DFT results

| formula | symmetry | theory | mh* (harmonic average over directions) [m_e] | G_VRH [GPa] | Young's modulus E in the Hill approximation [GPa] | C11 [GPa] | C12 [GPa] |
|---|---|---|---|---|---|---|---|
| Ga3BP4 | P-4m2, no. 115 | PBEsol | 0.231 | 63.10 | 156.2 | 188.3 | 36.63 |